Computed values

VCo3B2 (P6/mmm, #191), no spin by r2SCAN → formation energy per atom -0.1 eV atom⁻¹
La3BeCrS7 (P63, #173) by r2SCAN → formation energy per atom -2.0 eV atom⁻¹
FeIrCl6 (Fdd2) by r2SCAN+U+rVV10 → formation energy per atom -0.9 eV atom⁻¹
ScPt2Si (Cmcm, #63) by r2SCAN → formation energy per atom -1.2 eV atom⁻¹